According to PET-OMat-S (machine-learned potential), BeZn₃S₃Se (space group P3m1) has an E_f of -0.78 eV atom⁻¹.
At the DFT-PBEsol level, BiVO₄ (space group Cmmm) shows an E_f of -1.73 eV atom⁻¹.
According to DFT-PBE, ordered SnSe₀.₂Te₀.₈ (space group C2/m) has an E_f of -0.30 eV atom⁻¹.
According to DFT-PBE, AgSn₂ (space group Fm3̄m) has an E_f of 0.06 eV atom⁻¹.
At the DFT-PBE level, L12 Ni3Pt (space group Pm-3m) (remark: doubtful: it includes the strain energy of another functional's geometry) shows an E_f of -0.05 eV atom⁻¹.
According to DFT-PBE, Al₃Sb₂As (space group P3m1) has an E_f of -0.24 eV atom⁻¹.
At the SevenNet-l3i5 (machine-learned potential) level, NbCu (space group R-3m) shows an E_f of 0.36 eV atom⁻¹.
At the DFT-PBE level, Li5TaO5 (space group C2/m) shows an E_f of -2.37 eV atom⁻¹.
At the DFT-PBEsol level, YSc₂In₂N₅ (space group Cm) shows an E_f of -1.12 eV atom⁻¹.
At the WC level, BiSbTe₃ (space group Cc) (remark: doubtful: it includes the strain energy of another functional's geometry) shows an E_f of -0.02 eV atom⁻¹.
According to DFT-PBEsol, TaNbSe₅ (space group Cm) has an E_f of -0.37 eV atom⁻¹.
According to r2SCAN+rVV10, ordered Mg₀.₇₅Zn₀.₂₅O (space group P4/mmm) has an E_f of -2.67 eV atom⁻¹.